DFT results

Rb<sub>2</sub>LaBiS<sub>4</sub> (space group P2/m, monoclinic), neutral S vacancy defect (Vac<sub>S</sub>) (next to 1 Bi and 2 La), 32-atom cell, chemical potentials of the pure elements by WC (remark: doubtful: it includes the strain energy of another functional's geometry) → formation enthalpy 3.68 eV
Ti<sub>3</sub>Al (space group I4/mmm, tetragonal), neutral Al vacancy defect (Vac<sub>Al</sub>), 36-atom simulation cell, Ti-rich chemical potentials by PET-OMAD-S (machine-learned potential) → formation enthalpy 2.06 eV
Ga<sub>3</sub>Al<sub>2</sub>N<sub>4</sub>P (space group Cm, monoclinic), neutral Al-on-Ga antisite defect (Al<sub>Ga</sub>) (site 1 of 3), 30-atom cell, chemical potentials of the pure elements by HSE06 → formation enthalpy -1.47 eV
Au8Ag3In2 (space group Cmmm), neutral Ag-on-In antisite, 26-atom cell, from the pure elements by HSE06 (remark: doubtful: it includes the strain energy of another functional's geometry) → formation enthalpy 0.72 eV
Bi<sub>5</sub>SbTe<sub>9</sub> (space group P3m1, trigonal), neutral Te vacancy defect (Vac<sub>Te</sub>) (site 5 of 9), 45-atom cell, chemical potentials of the pure elements by PET-MAD-S 1.6+D3(BJ) (machine-learned potential) → formation enthalpy 2.13 eV
Hf<sub>2</sub>ZrS<sub>4</sub>Se<sub>2</sub> (space group P3m1, trigonal), neutral Hf self-interstitial (Hf<sub>i</sub>), 36-atom cell, chemical potentials of the pure elements by LDA (remark: doubtful: it includes the strain energy of another functional's geometry) → formation enthalpy -2.14 eV
Ga<sub>4</sub>B<sub>3</sub>As<sub>7</sub> (space group Cm, monoclinic), neutral As vacancy defect (Vac<sub>As</sub>) (site 6 of 7), 42-atom cell, chemical potentials of the pure elements by optB88-vdW (remark: doubtful: it includes the strain energy of another functional's geometry) → formation enthalpy 1.31 eV
YSc4AlN6 (space group Pm), neutral Sc vacancy (site 2 of 4), 24-atom cell, from the pure elements by AM05 (remark: doubtful: it includes the strain energy of another functional's geometry) → formation enthalpy 9.42 eV
BaSr<sub>2</sub>ZnF<sub>8</sub> (space group P2/m, monoclinic), neutral F vacancy defect (Vac<sub>F</sub>) (3-fold site), 36-atom cell, chemical potentials of the pure elements by r2SCAN → formation enthalpy 5.77 eV
Pt<sub>9</sub>AlSn<sub>2</sub> (space group P4/mmm, tetragonal), neutral Al-on-Sn antisite defect (Al<sub>Sn</sub>), 24-atom cell, chemical potentials of the pure elements by r2SCAN+rVV10+SOC (remark: doubtful: it includes the strain energy of another functional's geometry) → formation enthalpy -1.03 eV
Mg<sub>4</sub>IrCu (space group P4/mmm, tetragonal), neutral C in an interstitial position (C<sub>i</sub>), 24-atom cell, chemical potentials of the pure elements by r2SCAN → formation enthalpy 1.63 eV
Ti<sub>6</sub>N<sub>2</sub>O (space group P-31m, trigonal), neutral Ti self-interstitial (Ti<sub>i</sub>), 27-atom cell, chemical potentials of the pure elements by OFR2 (remark: doubtful: it includes the strain energy of another functional's geometry) → formation enthalpy 5.07 eV